{"compound": "Ca5Bi6O8Cl12", "space_group": "Immm", "method": "phonons at Γ and the response to a field (r2SCAN+rVV10)", "low-frequency dielectric constant used as input to AMSET": 18.1, "ħω_po [meV]": 28}
{"compound": "Y3GaS6", "space_group": "Cmc2_1", "system": "temperature: 900, carriers: electrons, doping: 19", "method": "phonons at Γ and the response to a field (r2SCAN+rVV10)", "low-frequency dielectric constant used as input to AMSET": 12.5, "ħω_po [meV]": 39}
{"compound": "As2S5", "space_group": "Fdd2", "method": "phonons at Γ and the response to a field (r2SCAN+rVV10)", "low-frequency dielectric constant used as input to AMSET": 7.7, "ħω_po [meV]": 19}
{"compound": "wurtz-stannite Li2CdSnS4", "method": "phonons at Γ and the response to a field (r2SCAN+rVV10)", "low-frequency dielectric constant used as input to AMSET": 7.4, "ħω_po [meV]": 37}
{"compound": "BaSr2AlO4F", "space_group": "I4/mcm", "method": "phonons at Γ and the response to a field (r2SCAN)", "low-frequency dielectric constant used as input to AMSET": 13.3, "ħω_po [meV]": 51}
{"compound": "KBaPSe4", "space_group": "Pnma", "method": "phonons at Γ and the response to a field (r2SCAN+rVV10)", "low-frequency dielectric constant used as input to AMSET": 9.4, "ħω_po [meV]": 15}
{"compound": "Ba3W2O9", "space_group": "R-3c", "system": "temperature: 900, bands: hse06, carriers: electrons, doping: 19", "method": "phonons at Γ and the response to a field (r2SCAN)", "low-frequency dielectric constant used as input to AMSET": 17.5, "ħω_po [meV]": 40}
{"compound": "BiScO3", "space_group": "C2/c", "method": "phonons at Γ and the response to a field (r2SCAN+rVV10)", "low-frequency dielectric constant used as input to AMSET": 39.6, "ħω_po [meV]": 48}